Mo (space group Im-3m, no. 229), complex of an interstitial O atom and a substitutional S_Mo defect, supercell, N_sites = 108 by RPBE on rescaled r²SCAN geometries (remark: not checked against measurements; the interaction reaches far, so further shells and periodic images may matter; only an order of magnitude, with no vibrational entropy) -> common logarithm of the equilibrium pair formation constant at 100 °C (pairs over the product of unbound solutes, each normalised per host atom, at infinite dilution) 22.5, common logarithm of the equilibrium pair formation constant at 400 °C (pairs over the product of unbound solutes, each normalised per host atom, at infinite dilution) 12.3
NiSi (space group Pnma, no. 62), pair of substitutional As on the Si site and off-centre substitutional C on the Ni site, MnP-type structure, 96-site supercell by PBEsol on rescaled r²SCAN geometries (remark: not checked against measurements; may include binding to the vacancy beside C; the interaction reaches far, so further shells and periodic images may matter; only an order of magnitude, with no vibrational entropy) -> common logarithm of the equilibrium pair formation constant at 100 °C (pairs over the product of unbound solutes, each normalised per host atom, at infinite dilution) 4.0, common logarithm of the equilibrium pair formation constant at 400 °C (pairs over the product of unbound solutes, each normalised per host atom, at infinite dilution) 2.5